1. pristine Cu(100), ordered monolayer of the phosphonic acid C6H2F5O3P (R-PO(OH)2 → RPO3H* + ½ H2, R = pentafluorophenyl), coverage 3.94 molecules nm⁻², 2 per surface cell: BEEF-vdW on rev-vdW-DF2 geometries (remark: not checked against measurements) monolayer formation energy per molecule from the uncoated substrate and the vapor (negative values favorable) -1.63 eV, surface work function prior to functionalisation 4.77 eV
2. clean RuAl(110) surface, ordered monolayer of the alkyne C12H5F17 (R-C≡CH → RCC* + ½ H2, R = 1H,1H,2H,2H-perfluorodecyl), coverage 3.19 molecules nm⁻², 2 per surface cell: rev-vdW-DF2 (remark: not checked against measurements; r2SCAN+rVV10's magnetism here may be an artefact) monolayer formation energy per molecule from the uncoated substrate and the vapor (negative values favorable) -2.86 eV, SAM formation energy per area vs the unfunctionalized surface and gas-phase precursor (favorable when negative) -9.1 eV/nm², surface work function prior to functionalisation 4.95 eV
3. clean rutile GeO₂(110) slab, ordered monolayer of the alcohol C18H38O (R-OH → RO* + H*, R = octadecyl, H* on a surface anion), coverage 4.2 molecules nm⁻², 3 per surface cell: r2SCAN+rVV10 on rev-vdW-DF2 geometries (remark: not checked against measurements; sensitive to the slab's thickness; protons moved, so the layer isn't quite the equation's product) monolayer formation energy per molecule from the uncoated substrate and the vapor (negative values favorable) -2.93 eV
4. bare Ta(110), ordered monolayer of the carboxylic acid C7HF5O2 (R-COOH → RCOO* + ½ H2, R = pentafluorophenyl), 3.72 molecules per nm², 2 per cell: optB88-vdW on rev-vdW-DF2 geometries (remark: not checked against measurements; a carboxylate has bent over, and binds through its carbon too) monolayer formation energy per molecule from the uncoated substrate and the vapor (negative values favorable) -4.01 eV
5. bare GaN(10-10), ordered monolayer of the phosphonic acid C11H25O4P (R-PO(OH)2 → RPO3H* + H*, R = 11-hydroxyundecyl, H* on a surface anion), 3.04 molecules per nm², 1 per cell: r2SCAN+rVV10 on rev-vdW-DF2 geometries (remark: not checked against measurements; protons moved, so the layer isn't quite the equation's product) monolayer formation energy per molecule from the uncoated substrate and the vapor (negative values favorable) -6.47 eV
6. bare tetragonal SrTiO3(001), TiO2-ended, ordered monolayer of the phosphonic acid C10H6F17O3P (R-PO(OH)2 → RPO3H* + H*, R = 1H,1H,2H,2H-perfluorodecyl, H* on a surface anion), coverage 2.2 molecules nm⁻², 2 per surface cell: r2SCAN+rVV10 on rev-vdW-DF2 geometries (remark: not checked against measurements) monolayer formation energy per molecule from the uncoated substrate and the vapor (negative values favorable) -4.04 eV
7. Si(111), with one OH on each top Si atom, ordered monolayer of the silanetriol C18H40O3Si (O-H* + R-Si(OH)3 → O-Si(OH)2R* + H2O, R = octadecyl), coverage 3.13 molecules nm⁻², 2 per surface cell: BEEF-vdW on rev-vdW-DF2 geometries (remark: not checked against measurements; the silanes aren't cross-linked) monolayer formation energy per molecule from the uncoated substrate and the vapor (negative values favorable) -1.80 eV
8. pristine Ti(0001), ordered monolayer of the thiol C4H10S (R-SH → RS* + ½ H2, R = butyl), coverage 5.39 molecules nm⁻², 2 per surface cell: optB88-vdW on rev-vdW-DF2 geometries (remark: not checked against measurements; r2SCAN+rVV10's magnetism here may be an artefact; without spin, though the layer may be magnetic) monolayer formation energy per molecule from the uncoated substrate and the vapor (negative values favorable) -3.19 eV
9. pristine Ni(111), ordered monolayer of the amine C4H11N (R-NH2 → RNH2*, R = butyl), coverage 3.85 molecules nm⁻², 1 per surface cell: optB88-vdW on rev-vdW-DF2 geometries (remark: not checked against measurements) monolayer formation energy per molecule from the uncoated substrate and the vapor (negative values favorable) -1.22 eV
10. clean rutile SnO₂(110) slab, ordered monolayer of the carboxylic acid C13H26O2 (R-COOH → RCOO* + H*, R = dodecyl, H* on a surface anion), coverage 2.33 molecules nm⁻², 1 per surface cell: BEEF-vdW on rev-vdW-DF2 geometries (remark: not checked against measurements; sensitive to the slab's thickness) monolayer formation energy per molecule from the uncoated substrate and the vapor (negative values favorable) -2.98 eV
11. pristine Ir(111), ordered monolayer of the amine C8H19N (R-NH2 → RNH2*, R = octyl), coverage 5.24 molecules nm⁻², 1 per surface cell: BEEF-vdW on rev-vdW-DF2 geometries (remark: not checked against measurements; a thicker slab probably binds a little more strongly) monolayer formation energy per molecule from the uncoated substrate and the vapor (negative values favorable) -1.08 eV
12. pristine Ag(111), ordered monolayer of the phosphonic acid C7H9O3P (R-PO(OH)2 → RPO3H* + ½ H2, R = benzyl), coverage 3.97 molecules nm⁻², 2 per surface cell: r2SCAN+rVV10 on rev-vdW-DF2 geometries (remark: not checked against measurements) monolayer formation energy per molecule from the uncoated substrate and the vapor (negative values favorable) -1.76 eV, surface work function prior to functionalisation 4.55 eV
13. clean RuO₂(110) surface, ordered monolayer of the amine C6H7N (R-NH2 → RNH2*, R = phenyl), coverage 3.4 molecules nm⁻², 2 per surface cell: optB88-vdW on rev-vdW-DF2 geometries (remark: not checked against measurements; r2SCAN+rVV10's magnetism here may be an artefact; without spin, though the layer may be magnetic) monolayer formation energy per molecule from the uncoated substrate and the vapor (negative values favorable) -2.26 eV
14. pristine Al(111), ordered monolayer of the sulfonic acid C6H6O3S (R-SO3H → RSO3* + ½ H2, R = phenyl), coverage 4.15 molecules nm⁻², 2 per surface cell: rev-vdW-DF2 (remark: not checked against measurements; a thicker slab binds a little more weakly) monolayer formation energy per molecule from the uncoated substrate and the vapor (negative values favorable) -2.24 eV, SAM formation energy per area vs the unfunctionalized surface and gas-phase precursor (favorable when negative) -9.3 eV/nm²
15. hydroxylated α-Al₂O₃(0001) (15.3 bridging OH/nm²), ordered monolayer of the aminosilane C16H34F3NSi (O-H* + R-SiMe2(NMe2) → O-SiMe2R* + HNMe2, R = 12,12,12-trifluorododecyl), coverage 2.56 molecules nm⁻², 2 per surface cell: BEEF-vdW on rev-vdW-DF2 geometries (remark: not checked against measurements) monolayer formation energy per molecule from the uncoated substrate and the vapor (negative values favorable) -0.78 eV
16. bare β-Ga2O3(010), ordered monolayer of the sulfonic acid C4H10O3S (R-SO3H → RSO3* + H*, R = butyl, H* on a surface anion), 4.37 molecules per nm², 3 per cell: r2SCAN+rVV10 on rev-vdW-DF2 geometries (remark: not checked against measurements; the uncoated surface has a lower, rebuilt form) monolayer formation energy per molecule from the uncoated substrate and the vapor (negative values favorable) -3.30 eV
17. ZrO₂(001) (monoclinic, clean surface), ordered monolayer of the alcohol C10H5F17O (R-OH → RO* + H*, R = 1H,1H,2H,2H-perfluorodecyl, H* on a surface anion), coverage 1.86 molecules nm⁻², 1 per surface cell: BEEF-vdW on rev-vdW-DF2 geometries (remark: not checked against measurements; the surface may rebuild to a lower form; the reference surface relaxed to a lower form) monolayer formation energy per molecule from the uncoated substrate and the vapor (negative values favorable) -2.64 eV
18. pristine Ru(0001), ordered monolayer of the amine C10H6F17N (R-NH2 → RNH2*, R = 1H,1H,2H,2H-perfluorodecyl), coverage 2.65 molecules nm⁻², 1 per surface cell: optB88-vdW on rev-vdW-DF2 geometries (remark: not checked against measurements) monolayer formation energy per molecule from the uncoated substrate and the vapor (negative values favorable) -2.40 eV
19. pristine W(110), ordered monolayer of the carboxylic acid C13H23F3O2 (R-COOH → RCOO* + ½ H2, R = 12,12,12-trifluorododecyl), coverage 4.72 molecules nm⁻², 1 per surface cell: BEEF-vdW on rev-vdW-DF2 geometries (remark: not checked against measurements; a carboxylate has bent over, and binds through its carbon too) monolayer formation energy per molecule from the uncoated substrate and the vapor (negative values favorable) -2.37 eV
20. hydroxylated wurtzite ZnO(0001), with 5.6 bridging OH per nm², ordered monolayer of the silanetriol C12H28O3Si (O-H* + R-Si(OH)3 → O-Si(OH)2R* + H2O, R = dodecyl), coverage 3.7 molecules nm⁻², 2 per surface cell: rev-vdW-DF2 (remark: not checked against measurements; the polar slab has an unscreened field; the silanes aren't cross-linked; protons moved, so the layer isn't quite the equation's product; includes a rearrangement of the surface) monolayer formation energy per molecule from the uncoated substrate and the vapor (negative values favorable) -2.44 eV, SAM formation energy per area vs the unfunctionalized surface and gas-phase precursor (favorable when negative) -9.0 eV/nm²
21. clean rutile TiO₂(110) slab, ordered monolayer of the carboxylic acid C3H6O2 (R-COOH → RCOO* + H*, R = ethyl, H* on a surface anion), coverage 3.49 molecules nm⁻², 2 per surface cell: r2SCAN+rVV10 on rev-vdW-DF2 geometries (remark: not checked against measurements; sensitive to the slab's thickness; protons moved, so the layer isn't quite the equation's product) monolayer formation energy per molecule from the uncoated substrate and the vapor (negative values favorable) -1.93 eV
22. 4H-SiC(0001), with one OH on each top Si atom, ordered monolayer of the aminosilane C15H35NOSi (O-H* + R-SiMe2(NMe2) → O-SiMe2R* + HNMe2, R = 11-hydroxyundecyl), 2.44 molecules per nm², 1 per cell: optB88-vdW on rev-vdW-DF2 geometries (remark: not checked against measurements; on the hexagonally stacked one of this polytype's two terraces) monolayer formation energy per molecule from the uncoated substrate and the vapor (negative values favorable) -1.42 eV
23. pristine Co(0001), ordered monolayer of the alkyne C8H6 (R-C≡CH → RCC* + ½ H2, R = phenyl), coverage 3.81 molecules nm⁻², 2 per surface cell: r2SCAN+rVV10 on rev-vdW-DF2 geometries (remark: not checked against measurements) monolayer formation energy per molecule from the uncoated substrate and the vapor (negative values favorable) -2.38 eV, surface work function prior to functionalisation 5.11 eV
24. pristine Mo(110), ordered monolayer of the carboxylic acid C12H22O2 (R-COOH → RCOO* + ½ H2, R = undec-10-enyl), coverage 4.09 molecules nm⁻², 2 per surface cell: rev-vdW-DF2 (remark: not checked against measurements; a carboxylate has bent over, and binds through its carbon too) monolayer formation energy per molecule from the uncoated substrate and the vapor (negative values favorable) -3.12 eV, SAM formation energy per area vs the unfunctionalized surface and gas-phase precursor (favorable when negative) -12.8 eV/nm²